Simulation summary

We ran r²SCAN on the magnesium zinc fluoride MgZnF₄ [I4₁md, No. 109] (remark: doubtful) and found that its m_h* (harmonic average over directions) is 2.954 mₑ.